formula & symmetry & system & functional & ionization energy (IE) calculated with a semilocal XC functional [eV] & electron affinity (semilocal DFT) [eV] \\
\hline
orthorhombic Sr$_2$Ge(010) surface & Pnma, no. 62 & atoms: as cut & r2SCAN meta-GGA & 3.45 & 2.76 \\